| crystal | space group | system | method | remark | result |
|---|---|---|---|---|---|
| Gd1 Pt3 (111) surface | Pm$\bar{3}$m | 7.1 Å thick film | DFT (PBEsol) | - | net magnetic moment 1.8 μB/atom |
| Ge3 N8 Si3 | Pm | neutral N vacancy (site 5 of 8), 28 atoms per supercell, pure elements as reference | MACE-MPA-0 (machine-learned potential) | - | formation energy 2.1 eV |
| vacancy-ordered double perovskite Cs2SnCl6 | Fm-3m | (111) surface, 17.9 Å film | DFT (PBEsol) | - | ionization energy 6.8 eV |
| Na4ZrCO6 | C2 | (100) surface, 4.7 Å film | HSE06@PBE | - | theoretical band gap 3.9 eV |
| Ge1 Ru2 Si1 | Pmn2$_1$ | - | PET-OMAD-S (machine-learned potential) | - | volume 14 Å³/atom |
| potassium hexafluorotitanate(IV) | P$\bar{3}$m1 | (10$\bar{1}$0) face, 15.1 Å thick film | DFT (PBE) | - | electron affinity 2.6 eV |
| cerium monosulfide | - | thin (110)-oriented layer, t ≈ 10 Å, outermost Ce atoms replaced with Mn | DFT (PBE) | doubtful | net magnetic moment 0.5 μB/atom |
| Fe1 Nb1 Zn2 (110) surface | P4/mmm | 3.9 Å thick film | DFT (PBE) | - | work function 4.1 eV |